DFT results

At the r²SCAN+rVV10 level, CuCsBrCl (Cmcm) shows a calculated band gap of 2.0 eV.
According to DFT-r2SCAN, the radium silver fluoride RaAgF$_6$ (R$\bar{3}$m) has an interband ε2 (0.5 eV) of 0.05, an interband ε2 (0.75 eV) of 0.00, an interband ε2 (1 eV) of 0.00, an interband ε2 (1.25 eV) of 0.00, an interband ε2 (1.5 eV) of 0.03 and an interband ε2 (2 eV) of 0.37.